Simulation summary

| crystal | space group | functional | shortest distance from Si to its first shell of neighbours [Å] | longest distance from Si to its first shell of neighbours [Å] |
|---|---|---|---|---|
| ordered Sn0.5Si0.5O2 | P2 | PBE | 1.621 | 1.653 |